We ran LDA on orthorhombic FeBa2O3 (space group Immm, no. 71) and found that its volume per atom is 15.9 Å^3/atom.

We ran HSE06 on Cd2SnSiBi4 (space group I-4) and found that its volume per atom is 35.8 Å^3/atom.